Simulation summary

Within the study of adsorption in HSE06 (starting from r²SCAN's structures), the (010) surface of M'-YTaO4 (space group P2/c) (slab: large) is found to have an E_ads of OH (HSE06) of 2.17 eV.

Within r2SCAN, SSe2Ta (space group P21/m, No. 11) is found to have a total magnetic moment per atom of 0.00 μB/atom.

Within r²SCAN+D4, the (010) surface of LaBiSb (space group Cmcm) is found to have a workfunction of 4.54 eV.

Within r2SCAN, the (10-1) facet of titanium oxide (Ti10O19) (space group C2/m, No. 12) is found to have a specific surface energy of 0.70 J/m^2.

The (101) facet of Zr5In7Ga5Sn3 intermetallic (space group F222, No. 22) was studied in LDA, where its specific surface energy equals 1.20 J/m^2.

The (100) facet of lanthanum scandium oxide (LaSc2O4) (space group Cmcm, No. 63) was studied in r2SCAN, where its workfunction equals 2.57 eV.

The (001) facet of Ta2NiOs3Rh2 intermetallic (space group P4mm, No. 99) (non-spin-polarized) was studied in r2SCAN, where its specific surface energy equals 2.75 J/m^2.

BaLa3SbTe3 (space group P4/mmm, No. 123) was studied in r²SCAN+rVV10, where its modulus of elasticity in shear equals 27 GPa and its tensile modulus equals 69 GPa.